First-principles data

Within DFT-r2SCAN, interstitial O near the interface of amorphous SiO2 on amorphous InGaZnO4 (model 2) (4.0 Å into the amorphous InGaZnO4 from interface 2, bonded to 2 In + 1 Zn at charge +2, bonded to 2 In + 1 Zn at charge -2) (remark: one site in one model; shallow levels aren't counted; the defect moves or rebonds away from this site) is found to have a stable charge with the Fermi level at the VBM of amorphous InGaZnO4 of 1 e and a stable charge with the Fermi level at the CBM of amorphous InGaZnO4 of -2 e. N-on-O substitutional defect near the amorphous Al<sub>2</sub>O<sub>3</sub>/amorphous InGaZnO<sub>4</sub> heterointerface (a-InGaZnO<sub>4</sub> side of interface 2, d = 6.6 Å) was studied in DFT-HSE06 (remark: one site in one model; shallow levels aren't counted; includes a wider rearrangement of the stack; a more oxidized form may be more stable), where its stable charge with the Fermi level at the VBM of amorphous InGaZnO4 equals 5 e and its stable charge with the Fermi level at the CBM of amorphous InGaZnO4 equals -1 e.